Computed values

Q: What does HISS give for the (10-10) surface plane of Pd7Cu4Ga (P-3m1, #164) (3.7 Å thick layer)?
A: The work function Φ is 4.55 eV.

Task: estimate the PBEsol result for the (100) surface plane of CaNi2Ga2 (P4/nmm, #129) (4.1 Å thick layer) (remark: doubtful).
Answer: work function Φ 2.86 eV

Q: What does r2SCAN give for a slab model of the (100) surface of CaMgPt2Al (~10 Å thick)?
A: The work function Φ is 3.72 eV.

Task: estimate the r²SCAN+SOC result for the (101) surface plane of TaRh2 (I41/amd, #141) (7.6 Å thick layer).
Answer: work function Φ 4.36 eV